Calculated properties

formula & system & theory & remark & result \\
\hline
diamond cubic Si & Bi–N complex (Bi$_{Si}$–N$_{i}$), minimum-energy configuration at every charge state & HSE & - & formation energy relative to the unstrained crystal at -1.5% hydrostatic volume strain, charge +2, Fermi energy at the valence band edge 208 meV; formation energy relative to the unstrained crystal at +1.5% hydrostatic volume strain, charge +2, Fermi energy at the valence band edge -202 meV; strain-induced change in formation energy of the defect in charge state +2 with the Fermi level at the valence band maximum, most favourable orientation, (001) biaxial strain of -2% 191 meV; strain-induced change in formation energy of the defect in charge state +2 with the Fermi level at the valence band maximum, most favourable orientation, (001) biaxial strain of +2% -180 meV; change in defect formation energy at -1% strain under uniaxial stress along [110] for charge state +2, most favorable orientation, Fermi level at the VBM 78 meV; change in defect formation energy at +1% strain under uniaxial stress along [110] for charge state +2, most favorable orientation, Fermi level at the VBM -64 meV \\
B at the Σ13 (320) symmetric tilt grain boundary about [001] in fcc Cu & one segregated atom for every 0.69 nm² of boundary & r²SCAN & only its sign was checked against measurements & free-surface minus interface segregation energy per solute atom (Rice-Wang, negative = embrittling), with the most stable site on either fracture surface 0.51 eV; work of separation with solute minus that without, per area (solute at the most stable site of either fracture surface) 0.12 J m⁻² \\
amorphous indium-gallium oxide (1:5 In:Ga) & Ga atom (bonded to 5 O at 1.90 to 1.93 Å), quenched structure 4, no defects & r²SCAN with semicore states & such values missed their lab check; a learned potential made the glass & ⁷¹Ga quadrupole coupling C_Q (eQV_zz/h) 22.1 MHz \\
a-InGaZnO (In:Ga:Zn = 2:1:3) & Zn atom (bonded to 4 O; 2.75 Å from the defect) (the higher in coupling of 2 such) at interstitial H (charge +1; as a hydroxyl; nearest metals In at 2.5 Å, Zn at 2.6 Å, In at 2.6 Å, Zn at 2.7 Å and Zn at 2.8 Å) & r²SCAN & such values missed their lab check; a learned potential made the glass & C_Q(⁶⁷Zn) 18.8 MHz; asymmetry η$_{Q}$ of the quadrupole coupling tensor 0.35 \\